Simulation summary

Task: estimate the HSE06 result for the C–Sb complex (C<sub>i</sub>–Sb<sub>Si</sub>) in c-Si (charge 0, spin 1/2, about Cs symmetry, nucleus: Si with 1 C at 1.80 Å and 3 Si at 2.33 to 2.41 Å, 3.08 Å from the atom with the most spin) (remark: the isotropic part lacks core polarization).
Answer: isotropic ²⁹Si hyperfine coupling a -58.2 MHz and axial ²⁹Si hyperfine coupling b (A∥ = a + 2b) -1.52 MHz